DFT results

| crystal | symmetry | system | functional | result | measured |
|---|---|---|---|---|---|
| Ta6ReAu | Pm-3 | - | r2SCAN+rVV10 | net magnetization 0.0 μB/atom | - |
| Ga3AlSb4 | P-43m | - | HSE06 | calculated E_gap 1.1 eV | - |
| ZnNiGe2O6 | C2/c | start: r²SCAN | G0W0 from r2SCAN | G0W0 quasiparticle band gap (r2SCAN starting point) 3.56 eV; smallest same-spin direct gap from G0W0 on top of r²SCAN 3.56 eV; spin splitting of the conduction band edge (r2SCAN+G0W0) 0.00 eV; energy separation between the spin-up and spin-down valence band maxima in single-shot GW starting from r2SCAN 0.00 eV | - |
| Sr3P4 | Fdd2 | - | the study of doping limits (r2SCAN+rVV10, against HSE06's band edges) | E_C − E_F at the n-type doping limit -0.45 eV; E_pin(p-type) − E_VBM -0.31 eV | - |
| ScHf2Sb | Cmcm | - | r²SCAN | heat of formation -0.6 eV atom⁻¹ | - |
| Sr3MnTiO7 | Cmcm | neutral oxygen-site vacancy, under oxygen-rich conditions | r2SCAN+U | energy of formation 3.1 eV | - |
| InSb2Te | P4/mmm | - | r2SCAN+rVV10 | net magnetization 0.0 μB/atom | - |
| SrZnIn3 | I4mm | - | r²SCAN | V/N 26 Å³/atom | - |
| Sc3BO6 | Pnma | (101) face | r2SCAN+rVV10 | γ_surf 1.7 J m-2 | - |
| Lu2CoRu3 | R-3m | - | r²SCAN | V/N 16 Å³/atom | - |
| YFe4Ge2 | Pnnm | - | r2SCAN+rVV10 | particle elongation (Gibbs–Wulff construction) 1.08; particle flatness (Wulff model) 1.01; surface area fraction of the dominant form on the equilibrium crystal shape 24 %; surface energy weighted by Wulff facet area fractions 1.969 J m-2; formation energy of a 5 nm nanoparticle -0.085 eV atom⁻¹; equilibrium morphology sphericity 0.97 | - |
| FeCo10B3 | Fm-3m | dilute Ru solute | r²SCAN | enthalpy of solution of Ru 0.02 eV; solution enthalpy ΔH_sol of Ru at the solid solubility limit 0.16 eV; Ru solute misfit volume ΔV 0.4 Å3 | - |
| Sc3Te | Cmcm | (112) face | r2SCAN+rVV10 | γ_surf 1.1 J m-2 | - |
| Ca7MgGe16O40 | P1 | - | HSE06 | heat of formation -2.1 eV atom⁻¹ | - |
| MoN | P63/mmc | (10-10) surface | GGA-PBEsol | vacuum work function 4.9 eV | MoN (phase not stated): work function 5.33 eV (capacitor top electrode material) |
| C2HCl5 | P2_1/c | - | r2SCAN+rVV10 | V/N 20 Å³/atom | - |